{"formula": "YNb2Al4", "sg": "I4/mmm", "xc": "optB88-vdW", "mean atomic volume [Å³ per atom]": 18.6}
{"formula": "PbSnS2", "sg": "P-1", "xc": "rev-vdW-DF2", "mean atomic volume [Å³ per atom]": 25.2}
{"formula": "Hf3Rh", "sg": "Cmcm", "xc": "HSE06", "mean atomic volume [Å³ per atom]": 20.0}
{"formula": "Ti6C3N2", "sg": "C2/m", "xc": "PBEsol", "mean atomic volume [Å³ per atom]": 10.6}